Simulation summary

At the r2SCAN with HSE06 band edges level, CdSe (0001) covered by Pt (remark: this method failed a lab check: a barrier's change between two contacts on one III–V crystal; this method failed a lab check: a barrier's change between two nitrides or other such compounds on Si or Ge) shows an electron barrier height of -0.251 eV and a hole barrier height of 1.67 eV. As measured, Pt on CdSe has a Schottky barrier for electrons of 0.37 eV (300 K).
According to r2SCAN+rVV10 with HSE06 band edges, t-HfO₂ (001) covered by triclinic Mg₂V₂O₇ (001) has a valence band offset (Mg₂V₂O₇ relative to HfO₂) of -0.429 eV and a conduction band offset (Mg₂V₂O₇ relative to HfO₂) of -2.51 eV.
At the HSE06 with r2SCAN's spin-orbit shift level, CdBr2 on Mo0.75W0.25Te2 shows a theoretical band gap of Mo₀.₇₅W₀.₂₅Te₂ of 1.33 eV and a theoretical band gap of CdBr₂ of 4.38 eV.
At the r2SCAN+rVV10 with HSE06 band edges level, cubic NaF (100) covered by monoclinic TiS₃ (101̄) shows a valence band offset (TiS₃ relative to NaF) of 3.13 eV and a conduction band offset (TiS₃ relative to NaF) of -4.62 eV.
At the r2SCAN+rVV10 level, tetragonal Cu₂HgSiTe₄ (103) with a rhombohedral MoS₂ (0001) overlayer shows a work of separation (WoS) of 0.279 J/m², a shortest distance across the interface of 2.28 Å and an interface dipole Δ of -0.0719 eV.
According to r2SCAN+rVV10, TiO₂ (101) [P4₂/mnm] with a cubic Laves phase YPt₂ (111) overlayer (remark: this method failed a lab check: work of separation) has a work of separation (WoS) of 3.35 J/m².
At the r2SCAN+rVV10 level, F-43m GaAs(110) on Fd-3m ZnGa2O4(110) shows a work of separation (WoS) of 1.15 J/m², a shortest distance across the interface of 1.93 Å and an interface dipole Δ of -0.0269 eV.
At the r2SCAN+rVV10 with HSE06 band edges level, a film of face-centered cubic Pd (100) on rhombohedral CuRhO₂ (011̄2) (remark: this method failed a lab check: a barrier's change between two metals on one substrate) shows an electron barrier height of 1.24 eV and a hole barrier height of 1.06 eV.
At the r2SCAN+rVV10 with HSE06 band edges level, orthorhombic CsS (011) covered by rhombohedral CaGa₂As₂ (112̄0), fit 2 shows a valence band offset (CaGa₂As₂ relative to CsS) of 2.38 eV and a conduction band offset (CaGa₂As₂ relative to CsS) of 0.0815 eV.
According to r2SCAN+rVV10, P63/mmc Mg(0001) on Fddd TiSi2(001) has a work of separation (WoS) of 1.63 J/m², a shortest distance across the interface of 2.60 Å and a contact potential difference (CPD) of 0.141 eV.
According to r2SCAN+rVV10 with HSE06 band edges, cuprite Cu₂O (111) covered by tetragonal Ba₂CaWO₆ (101) has a valence band offset (Ba₂CaWO₆ relative to Cu₂O) of -1.11 eV and a conduction band offset (Ba₂CaWO₆ relative to Cu₂O) of 1.18 eV.
According to r2SCAN+rVV10, L21 Co₂MnSn (111) with a cubic Nb₃Pt (111) overlayer has a work of separation (WoS) of 5.91 J/m², a shortest distance across the interface of 2.43 Å and a contact potential difference (CPD) of -0.206 eV.
At the r2SCAN+rVV10 with HSE06 band edges level, anosovite-type Ta₃N₅ (110) covered by orthorhombic AlInN₂ (010) [wurtzite (10-10)] shows a valence band offset (AlInN₂ relative to Ta₃N₅) of -0.789 eV and a conduction band offset (AlInN₂ relative to Ta₃N₅) of -0.509 eV.
According to r2SCAN+rVV10, Pnma Sr2Si(100) on I41/amd TaBO4(110) has a work of separation (WoS) of 0.920 J/m², a shortest distance across the interface of 2.42 Å and an interface dipole Δ of -2.26 eV.
According to r2SCAN+rVV10 with HSE06 band edges, Fm-3m RbCl(110) on F-43m SiGe(110) has a valence band offset (RbCl relative to SiGe) of -3.93 eV and a conduction band offset (RbCl relative to SiGe) of 1.35 eV.
According to r2SCAN+rVV10 with HSE06 band edges, tetragonal Bi₂O₂Se (103) covered by tetragonal AgLaOS (001) has a valence band offset (AgLaOS relative to Bi₂O₂Se) of 0.685 eV and a conduction band offset (AgLaOS relative to Bi₂O₂Se) of 2.13 eV.
At the r2SCAN+rVV10 level, Cmcm Al2TiO5(010) on P-3m1 ZrS2(0001) shows a work of separation (WoS) of 0.372 J/m², a shortest distance across the interface of 2.21 Å and an interface dipole Δ of -0.278 eV.
According to r2SCAN+rVV10, hexagonal WC (101̄1) with a hexagonal Ti₂AlC (0001) overlayer has a work of separation (WoS) of 4.93 J/m², a shortest distance across the interface of 2.33 Å and a contact potential difference (CPD) of 0.614 eV.
According to r2SCAN+rVV10, Fm-3m Th(111) on Pm-3m ThTe(111), fit 4 has a shortest distance across the interface of 3.27 Å and a contact potential difference (CPD) of 0.796 eV.
According to r2SCAN+rVV10, orthorhombic BaI₂ (001) with an orthorhombic Bi₂TeO₆ (110) overlayer has a work of separation (WoS) of 0.619 J/m², a shortest distance across the interface of 2.50 Å and an interface dipole Δ of -0.146 eV.
At the HSE06 + SOC level, the junction between Zn₀.₄₃₇₅Mg₀.₅₆₂₅S₀.₈₇₅Se₀.₁₂₅ and ZnCdS (Zn fraction 0.5625) on a (001) GaAs substrate shows a conduction band offset (Zn₀.₅₆₂₅Cd₀.₄₃₇₅S relative to Zn₀.₄₃₇₅Mg₀.₅₆₂₅S₀.₈₇₅Se₀.₁₂₅) of -0.679 eV, a valence band offset (Zn₀.₄₃₇₅Mg₀.₅₆₂₅S₀.₈₇₅Se₀.₁₂₅ relative to Zn₀.₅₆₂₅Cd₀.₄₃₇₅S) of -0.343 eV, a theoretical band gap of Zn₀.₄₃₇₅Mg₀.₅₆₂₅S₀.₈₇₅Se₀.₁₂₅ of 3.62 eV and a theoretical band gap of Zn₀.₅₆₂₅Cd₀.₄₃₇₅S of 2.60 eV.
According to r2SCAN+rVV10, bilayer MgAsSe₃ has a normal stiffness of 44.6 GPa/nm, an interlayer shear force constant per unit area of 14.1 GPa/nm and an interlayer distance between facing atomic planes of 3.30 Å.
According to r2SCAN+rVV10, monoclinic TaAs₂ (201̄) with a body-centered cubic Na (110) overlayer, fit 2 has a work of separation (WoS) of 1.50 J/m², a shortest distance across the interface of 2.82 Å and a contact potential difference (CPD) of -2.26 eV.
According to r²SCAN, Fe₃Sc₂Si (space group #194) has a shear modulus of 90 GPa and an elastic modulus (E) of 217 GPa.
At the r2SCAN+rVV10 level, F-43m ScPtSb(110) on P42/mnm SnO2(110) shows a work of separation (WoS) of 1.53 J/m², a shortest distance across the interface of 2.07 Å and an interface dipole Δ of -1.49 eV.
At the r2SCAN+rVV10 level, P6/mmm TaB2(10-11) on Fm-3m LaS(100) shows a work of separation (WoS) of 1.90 J/m², a shortest distance across the interface of 2.62 Å and a contact potential difference (CPD) of 2.43 eV.
At the r2SCAN+rVV10 level, high-temperature hexagonal BaAl₂O₄ (0001) with a hexagonal Ti (0001) overlayer shows a shortest distance across the interface of 1.99 Å and an interface dipole Δ of 1.85 eV.
According to r2SCAN+rVV10, cubic Cu₃TaSe₄ (110) with a γ-Mg₂GeO₄ (110) overlayer has a work of separation (WoS) of 1.34 J/m² and a shortest distance across the interface of 2.05 Å.
According to r2SCAN+rVV10 with HSE06 band edges, P21/m TaSe3(10-1) on C2/m As2Te3(100) (remark: this method failed a lab check: a barrier's change between two metals on one substrate) has an electron barrier height of 0.577 eV and a hole barrier height of 0.0886 eV.
According to r2SCAN+rVV10 with HSE06 band edges, cubic AlP (111)B covered by hexagonal ZnS (0001)A [4H polytype], fit 2 has a valence band offset (ZnS relative to AlP) of -0.167 eV and a conduction band offset (ZnS relative to AlP) of 1.01 eV.
According to r2SCAN+rVV10, hexagonal MoSe₂ (0001) with an antifluorite K₂S (111) overlayer, fit 2 has a work of separation (WoS) of 0.253 J/m², a shortest distance across the interface of 3.29 Å and an interface dipole Δ of -1.44 eV.
At the r2SCAN+rVV10 with HSE06 band edges level, a film of hexagonal Ru₇B₃ (112̄0) on β-BeO₂H₂ (001) (remark: this method failed a lab check: a barrier's change between two metals on one substrate) shows an electron barrier height of 2.86 eV and a hole barrier height of 4.75 eV.